{"compound": "titanium niobium nitride (Ti5Nb2N7)", "space_group": "C2/m", "system": "C2/m ordering, 38% unlike pairs", "method": "DFT-PBE", "D_calc [g cm⁻³]": 6.243, "mean nearest-neighbour distance [Å]": 2.121, "lattice parameter a [Å]": 10.12, "lattice parameter b [Å]": 3.034, "c lattice constant [Å]": 9.111, "β (conventional cell) [°]": 95.88}